Calculated properties

At the r2SCAN meta-GGA level, an O atom (bonded to 2 Ga and 1 Zn; 3.38 Å from the defect) at interstitial H (charge +1; as a hydroxyl; nearest metals Ga at 2.4 Å, In at 2.6 Å, Ga at 2.8 Å, Ga at 2.9 Å and Zn at 3.0 Å) in amorphous InGaZnO4 (a-InGaZnO4) (remark: not checked against measurements; a learned potential made the glass; includes a lasting rearrangement of the glass; without the cell's charged background, about 0.2 eV higher per unit of positive charge; with the core hole its sign may differ) shows an initial-state O 1s binding-energy shift (relative to its element's mean in the defect-free film) of -0.08 eV and an initial-state O 1s binding-energy shift (relative to the same atom without the defect) of -0.34 eV.